DFT results

[HSE06 hybrid DFT] ZnGe₀.₇₅Si₀.₂₅N₂ (Pna2₁, No. 33), random alloy: computed bandgap energy = 3.68 eV
[r2SCAN meta-GGA] orthorhombic Cu₃PSe₄ (Pmn2₁, No. 31): energy above hull (E_hull) = 0.0 meV/atom, cohesion energy = 3.35 eV atom⁻¹, mass per unit volume = 5.47 g/cm^3
[HSE06 hybrid DFT] orthorhombic O₇Sn₂Sr₃(001) slab (Cmcm, No. 63), terminated by half a layer of O, with Sr₃Sn₂O₃ beneath, from the bulk band edges: electron affinity (EA) = 3.33 eV
[r2SCAN+rVV10 with HSE06 band edges] orthorhombic As₄SnSr₃ (Pnma, No. 62), Ge(As), 8d site (0.13, 0.53, 0.96), growth conditions most favorable to the defect: formation energy at the VBM for charge state +1 = 1.12 eV, formation energy at the VBM for charge state 0 = 1.17 eV, formation energy at the VBM for charge state -1 = 1.45 eV
[r2SCAN with HSE06 band edges] 4H-SZn, v(S), 2b site (1/3, 2/3, 0.44): ZPL for capture of a valence-band hole (initial charge state +1) = 1.99 eV, lattice relaxation energy for hole capture by the +1 charge state = 1.19 eV, average phonon energy for hole capture in charge state +1 = 17 meV, lower bound on the electron–phonon coupling strength (Huang–Rhys S) for hole capture at defect charge +1 = 71.5, classical barrier height E_b for nonradiative h⁺ capture at q = +1 = 0.14 eV, photoluminescence peak energy for radiative recombination of a valence-band hole with the defect in charge state +1 = 0.81 eV
[r2SCAN with HSE06 band edges] α-Mg₂O₇V₂, F(O), Wyckoff 4e, x = 0.32, y = 0.63, z = 0.65 (remark: further charges may be stable): (+/0) donor level above the valence band = 2.74 eV, (+/0) donor level below the conduction band = 2.05 eV
[HSE06 hybrid DFT] orthorhombic Ga₂S₅Sr₂(001) slab (Pbca, No. 61), S-terminated, with Sr beneath, from the bulk band edges: electron affinity (EA) = 1.80 eV
[r2SCAN+U] trigonal F₆FeLiMn (P321, No. 150): energy above hull (E_hull) = 12 meV/atom, mass per unit volume = 3.72 g/cm^3
[r2SCAN meta-GGA] tetragonal La₂MgPd₂(100) slab (P4/mbm, No. 127), Pd-terminated, with La beneath: vacuum work function = 3.07 eV
[r2SCAN meta-GGA] tetragonal CuGe₂Zr (P4/nmm, No. 129), dilute Bi solute (remark: it replaces Ge; with a chemical potential of -0.12 eV for the replaced atom): solution energy referenced to the solute's elemental chemical potential = 0.82 eV
[HSE06 hybrid DFT] tetragonal BeCu₂S₄Si (I4̄2m, No. 121), v(Cu): (0/−) acceptor level above the valence band = 0.15 eV, (0/−) acceptor level below the conduction band = 2.56 eV
[r2SCAN with HSE06 band edges] β-Ge₃N₄ (P6₃/m, No. 176), P(N), lattice site 6h, frac. coords 0.33 0.3 0.25, host decomposition products as atomic reservoirs: formation energy at the VBM for charge state +2 = 2.54 eV, formation energy at the VBM for charge state +1 = 2.56 eV, formation energy at the VBM for charge state 0 = 3.60 eV
[HSE06 hybrid DFT] trigonal BiO₆ScTe(101̄2) slab (P3̄1c, No. 163), O-terminated, with O and O beneath, from the bulk band edges: E_vac − E_VBM = 7.26 eV
[r2SCAN+rVV10] monoclinic Cu₂Se (C2/m, No. 12): E_exf = 25.6 meV/Å², exfoliation energy = 61 meV/atom, Fermi-level DOS of the isolated layer = 0.16 per eV per atom, energy overlap between the valence and conduction bands of a single layer = 0.19 eV, single-layer work function Φ = 4.66 eV
[r2SCAN+rVV10] tetragonal ClPrTe(101) slab (P4/nmm, No. 129), Te-terminated, with Cl beneath, from the bulk band edges (remark: 4f levels left out): E_vac − E_VBM = 5.79 eV
[r2SCAN meta-GGA] rocksalt ScSe(111) slab (Fm3̄m, No. 225), terminated by half a layer of Sc, with Se beneath: outward relaxation of surface Sc atoms relative to the slab center = -0.42 Å